DFT results

Calculations on a Zn atom (bonded to 4 O at 1.94 to 2.05 Å) (the higher in coupling of 2 such) in indium zinc oxide (amorphous, 1 In per 5 Zn) (quenched structure 3, no defects) with DFT (r2SCAN) (remark: such values missed their lab check; a learned potential made the glass) yield a ⁶⁷Zn NQCC (C_Q) of 16.6 MHz and a quadrupole asymmetry parameter η of 0.74.

Calculations on the nearest metal to an H on metal at an O vacancy holding one H (charge -1; with two electrons trapped on metals) in low-density non-crystalline InGaZnO4 (mass density 5.53 g/cm³) with HSE06 ΔSCF on r2SCAN geometries (remark: not checked against measurements; a learned potential made the glass; some sites may ionize in a larger cell; some sites aren't minima in HSE06; some sites include a lasting rearrangement of the glass; most sites are probably less stable than at charge +1) yield a Ga 2p binding energy shift scatter (1σ, 15 sites where the selected atom is Ga) of 0.37 eV.

Calculations on the reaction 1/2 F2(g) → F(surface) on half-monolayer (2×1)-O structure on W(110), with O in threefold-coordinated hollows, after adsorbing F at an areal density of 7.1 × 10¹⁴ cm⁻² (surface unit cell of 1.13 nm²) with r2SCAN+rVV10 (remark: this method missed its lab check; a rebuilt layer, which a real surface needn't reach) yield an integral reaction energy at this coverage, averaged from zero coverage of -3.94 eV and an average reaction energy from 3.5 per nm² to this coverage of -3.80 eV.

Calculations on the encounter complex of RhCl3 and PH3 en route to the oxidative-addition product RhH(PH2)Cl3 in the gas phase (multiplicity: singlet) with PBE0-D3(BJ)//ωB97X-D3(BJ) (remark: not checked against measurements; a ground state's spin is unsure) yield a ΔH(298 K) relative to separated reactants of -191.8 kJ mol⁻¹.

Calculations on the recoil ejection of F from the surface of initially clean Mo(110) with 10.7 F atoms added per nm² (PKA: outermost F with 2 F–Mo bonds to the surface, E_PKA = 5.576 eV, direction: outward normal, cell: 0.84 nm², temperature: 0 K, one trajectory) with r2SCAN molecular dynamics yield a force pulling the F atom back toward the surface at 7.44 fs of 3.31 eV/Å, a force pulling the F atom back toward the surface at 16.38 fs of 2.69 eV/Å, a force pulling the F atom back toward the surface at 25.77 fs of 1.81 eV/Å, a force pulling the F atom back toward the surface at 40.13 fs of 0.81 eV/Å and a force pulling the F atom back toward the surface at 57.38 fs of 0.20 eV/Å.

Calculations on 1L AgLaP2Se6 (CuInP2S6 prototype) (nonpolar reference, at the polar phase's lattice) with DFT (r2SCAN) (remark: not checked against measurements) yield an E_rel (reference: polar phase) of 94 meV per 10-atom cell.

With r2SCAN on HSE06 geometries, we obtain for Cd on C's site in C in Fd-3m (charge +1, spin 3/2, about Td symmetry, nucleus: C with 3 C at 1.49 Å and 1 Cd at 1.92 Å, with the most spin, mean of 4 alike) (remark: in a test radical the isotropic part was over 25% off the all-electron value) a ¹³C isotropic hyperfine parameter a_iso of 27.4 MHz and an axial component b of the carbon-13 hyperfine tensor (A∥ = a + 2b) of 17.9 MHz.

With transition-state theory on rev-vdW-DF2//r2SCAN+rVV10, we obtain for the reaction NH2N(CH3)2(g) → NH2* + N(CH3)2* (dissociative adsorption; NH2 goes to the Al rest atom and N(CH3)2 to the Al adatom) at an adatom and the nearest rest atom (bare Al and bare Al) on clean AlN(0001)-(2×2) surface with Al adatoms (1.00 nm² surface cell) (remark: r2SCAN+rVV10 missed its lab check on barriers) a base-10 log of the elementary-step rate constant, in s⁻¹, from the adsorbed initial state at 1100 °C of 11.9, a base-10 log of the elementary-step rate constant, in s⁻¹, from the adsorbed initial state at 1350 °C of 12.1 and a base-10 log of the elementary-step rate constant, in s⁻¹, from the adsorbed initial state at 1600 °C of 12.3.

With r2SCAN+rVV10, we obtain for the band of the torsion of OH bonded to Ga (the highest in wavenumber of 3 such; one mode per cell) at the reacting site after the step O-H* + MoO2Cl2 → O-MoO2Cl* + HCl on (110) surface of GaAs with one OH group bonded to each outermost gallium and one hydrogen atom to each outermost arsenic (1.4 nm² supercell) (remark: the product may have lower forms) a harmonic frequency of 496 1/cm and a harmonic wavenumber after deuteration (H → D) of 354 1/cm.

With HSE06 ΔSCF on r2SCAN geometries, we obtain for an O atom (neighbours Ga at 1.90 Å (which has 4 O), Ga at 1.90 Å (4 O), Ga at 2.04 Å (4 O); 2.67 Å from the defect) at an O vacancy with one H 3.1 Å away (charge -1; as H on metal; the missing O was bonded to 2 Ga and 1 Zn; the metals nearest to the vacant site are In at 1.8 Å, Zn at 2.1 Å, Ga at 2.7 Å, In at 3.0 Å and Ga at 3.1 Å) in amorphous indium gallium zinc oxide with an atomic ratio of In:Ga:Zn = 1:1:2 (remark: not checked against measurements; a learned potential made the glass; it may ionize in a larger cell; metals trap two of the electrons, and in HSE06 such forms are almost never as stable as charge +1; without the cell's charged background, about 0.2 eV higher per unit of positive charge) an O 1s core-level shift (CLS) from the mean O binding energy in the pristine film of 0.41 eV.

With ωB97M-V/C-PCM//B3LYP-D4, we obtain for the wet-etch step in which aqueous HF2⁻ and NH4⁺ together break the Si-O bond of the SiO2 model Si(OSiH3)(OH)2-OH (associative reaction path, 1 M etchant as a preformed complex, 3 added explicit waters) (remark: this method missed its lab check; the vibrations don't confirm a saddle) a Gibbs energy ΔG of transition state 2 (transfer of hydrogen) relative to the infinitely separated reactants at 25 °C of 29.9 kJ mol⁻¹.

Calculations on ZrSSe(Se-Zr-S)/SnSe2 on sliding AbC AcB → AbC BaC, ZrSSe on top and its atoms listed from the bottom (stacking notation starts at the bottom, capitals mark anions, common in-plane lattice imposed on the layers) with rev-vdW-DF2 (remark: not checked against measurements) yield a lattice constant a of 3.772 Å, a change in the vacuum-to-vacuum electric potential difference, top minus bottom of -146.4 mV and a switchable 2D polarization (half the absolute change in out-of-plane dipole moment per unit area) of 0.648 pC/m.

With r2SCAN+rVV10, we obtain for a Si dangling bond back-bonded to two O atoms and one Si atom near the SiO2/Si0.75Ge0.25(110) interface (Si0.75Ge0.25 strained to Si) (1.4 Å into the amorphous SiO2 from interface 1, total charge 0, reaction: Si• + H2S → Si-SH + H) (remark: one path at one site in one model; the bonds that change differ from those named; the released atom ends up bonded, not free; may include a change elsewhere in the stack; not checked against measurements) an initial-state energy on the reaction path, measured from the bare neutral dangling bond and isolated H2S of 0.27 eV, an energy at the top of the minimum-energy path relative to the unreacted neutral dangling bond and isolated H2S of 0.47 eV and an EFS relative to neutral DB + H2S(g) of -1.07 eV.

Calculations on the reaction CF2C(O)O* → CFC(O)O* + F* on Ir(100) with RPBE//rev-vdW-DF2 yield an Ea from the adsorbed reactant of 0.36 eV.

With r2SCAN molecular dynamics, we obtain for the recoil ejection of RuCl from the surface of initially clean Ru(0001) with 4.0 Cl atoms added per nm² (kick along the outward normal to the group fragment of 1 Ru and 1 Cl as a whole with ligands that it shared with its neighbours, which has 9 Ru-Ru and 2 Cl-Ru bonds to the surface and whose Ru lies 1.95 Å below the highest atom, 0.76 nm² cell at 0 K, one trajectory after a recoil of 9.425 eV) a force pulling the fragment of 1 Ru and 1 Cl back (at 154.68 fs) of 1.10 eV/Å, a force pulling the fragment of 1 Ru and 1 Cl back (at 199.32 fs) of 0.62 eV/Å and a force pulling the fragment of 1 Ru and 1 Cl back (at 257.37 fs) of 0.33 eV/Å.

Calculations on the reaction Zr* + F* + HI(g) → ZrI* + HF(g) at the added Zr atom (originally bonded to 6 F) on β-ZrF4(100) decorated with a single ZrF4 unit (surface unit cell of 1.54 nm²) with RPBE//r2SCAN+rVV10 (remark: not checked against measurements) yield an energy of reaction for ligand uptake of 0.46 eV.